We ran r²SCAN+U on monoclinic Cu2Nb4O11 (space group C2/c, #15) and found that its density is 5.34 g/cm³ and its energy above competing phases is 37 meV/atom.